{"formula": "barium gallium aluminum sulfide (BaGaAlS₄)", "sg": "P4/nbm", "case": "neutral Ga-on-Al antisite defect, vs. pure elements, 28 atoms/cell", "xc": "DFT-r2SCAN", "energy of formation [eV]": 1.1}
{"formula": "Ag6InGa8", "sg": "R-3", "case": "neutral Ga vacancy (9-fold site), 30-atom cell, from the pure elements", "xc": "DFT-PBEsol", "remark": "doubtful", "energy of formation [eV]": 0.5}
{"formula": "niobium molybdenum nitride (NbMoN₂)", "sg": "Pmma", "case": "neutral interstitial N, vs. pure elements, 32 atoms/cell", "xc": "OFR2", "remark": "doubtful: it includes the strain energy of another functional's geometry", "energy of formation [eV]": 2.4}
{"formula": "intermetallic Ta₂VW₃", "sg": "P4/mmm", "case": "neutral O at an interstitial site, vs. pure elements, 24 atoms/cell", "xc": "r2SCAN+rVV10", "remark": "doubtful", "energy of formation [eV]": -0.8}
{"formula": "dicalcium plumbide", "sg": "Pnma", "case": "neutral Ca vacancy defect (13-fold site), Pb-rich limit, 24-atom supercell", "xc": "DFT-HSE06", "remark": "doubtful: it includes the strain energy of another functional's geometry", "energy of formation [eV]": 0.8}
{"formula": "Pb₄Cd₃S₅Te₂", "sg": "P1", "case": "neutral Te-on-Pb antisite defect (site 2 of 4), vs. pure elements, 28 atoms/cell", "xc": "MACE-MPA-0 (machine-learned potential)", "energy of formation [eV]": 1.3}
{"formula": "ZnSb2Te", "sg": "R3m", "case": "neutral H interstitial, 28-atom cell, from the pure elements", "xc": "r2SCAN+D4", "remark": "doubtful: it includes the strain energy of another functional's geometry", "energy of formation [eV]": 1.3}
{"formula": "intermetallic MgLa₁₄Bi", "sg": "P4/mmm", "case": "neutral La vacancy defect (site 4 of 5), vs. pure elements, 32 atoms/cell", "xc": "DFT-r2SCAN", "energy of formation [eV]": 1.5}